Computed values

* HfO₂ [Pca2₁], Ti_Hf–C_O, charge +1, spin 1/2, on the O site with 3 Hf at a mean 2.10 Å, about C1 symmetry, nucleus: C with 1 O at 1.41 Å, 1 Ti at 1.94 Å and 1 Hf at 2.28 Å, part of the defect and with the most spin: DFT-HSE06 (remark: this charge is never the stable one; the electron may be partly the host's own) ¹³C isotropic hyperfine parameter a_iso 60.7 MHz, dipolar part of the ¹³C hyperfine interaction, (A∥ − A_iso)/2 55.4 MHz, local spin population from Voronoi analysis 0.631 electrons, net s-electron spin within the atom's projector augmented-wave sphere 0.019 electrons, spin-up minus spin-down p occupation in the atom's PAW sphere 0.311 electrons
* 4H-SiC, Os_Si, 4H polytype, charge +2, spin 1, on the quasi-cubic site of Si, about C3v symmetry, nucleus: C with 4 Si at 1.88 to 1.92 Å, 3.1 Å from the atom with the most spin: PBEsol on HSE06 geometries ¹³C isotropic hyperfine parameter a_iso -1.19 MHz, dipolar part of the ¹³C hyperfine interaction, (A∥ − A_iso)/2 0.39 MHz, local spin population from Voronoi analysis -0.003 electrons
* C [Fd-3m], Ru on C's site, charge -1, spin 1/2, about C3v symmetry, nucleus: C with 4 C at 1.54 to 1.56 Å, 3.1 Å from the atom with the most spin, mean of 3 alike: r²SCAN on HSE06 geometries (remark: in a test radical the isotropic part was over 25% off the all-electron value) ¹³C isotropic hyperfine parameter a_iso 9.61 MHz, dipolar part of the ¹³C hyperfine interaction, (A∥ − A_iso)/2 0.49 MHz
* h-BN, Mg_B–C_B, at the measured lattice, charge -1, spin 1/2, about C1 symmetry, nucleus: C with 3 N at 1.33 to 1.43 Å, part of the defect and with the most spin: PBEsol on HSE06 geometries (remark: this charge is never the stable one) ¹³C isotropic hyperfine parameter a_iso 48.2 MHz, dipolar part of the ¹³C hyperfine interaction, (A∥ − A_iso)/2 41.5 MHz, local spin population from Voronoi analysis 0.336 electrons